Computed values

When a defect pair of interstitial Cu and Zr at the Hf position in baddeleyite-type HfO2 is calculated with HSE, the binding energy (Fermi level at the host's own trapped hole's level, positive if bound) is 0.08 eV, the binding energy (Fermi level in the middle of the gap, positive if bound) is 0.02 eV, the binding energy (Fermi level at the conduction band minimum, positive if bound) is 0.09 eV and the binding energy (neutral pair from neutral constituents, positive if bound) is 0.14 eV.